crystal & system & method & remark & segregation energy at the most stable site, relative to the most stable site in bulk Cu (negative = bound) [eV] \\
\hline
Ti at the Σ11 (332)[1-10] symmetric tilt grain boundary in fcc Cu & with 0.83 solute atoms per square nanometre & r²SCAN & this method missed its lab check & -0.31 \\